{"compound": "Cd₄BrCl₇", "space_group": "Pm, #6", "method": "rVV10", "atomic volume [A^3/atom]": 26}
{"compound": "Zn₂Cd₃Te₅", "space_group": "I4̄m2, #119", "method": "PET-OMat-S (machine-learned potential)", "elastic stiffness c44 [GPa]": 22.16, "polycrystalline Poisson's ratio ν (Hill average)": 0.313, "longitudinal sound velocity vl (polycrystalline) [km/s]": 3.261, "transverse sound velocity vt of the polycrystalline aggregate [km/s]": 1.703, "θD from elastic constants [K]": 175.9}